Crystal, Space group, Case, Method, Remark, Result
GaAl7N8, Cm, "Au atom occupying an Al lattice site, ordered compound, not a random alloy, Wyckoff site 2a, 4 × N at d_avg = 1.90 Å", r2SCAN, -, Bader charge of the Au atom (defect charge +2) 0.80 e; Bader charge of the Au atom (defect charge +1) 0.67 e; Bader charge of the Au atom (defect charge 0) 0.52 e; Bader charge of the Au atom (defect charge -1) 0.32 e; Bader charge of the Au atom (defect charge -2) 0.02 e
Mg3CdTe4, P-43m, "Au atom occupying a Mg lattice site, chemically ordered alloy", r2SCAN+rVV10, this charge state isn't settled, Bader charge of the Au atom (defect charge +1) -0.14 e
cadmoselite (cadmium selenide), -, Au atom occupying a Cd lattice site, r2SCAN+rVV10, -, Bader charge of the Au atom (defect charge -1) 0.02 e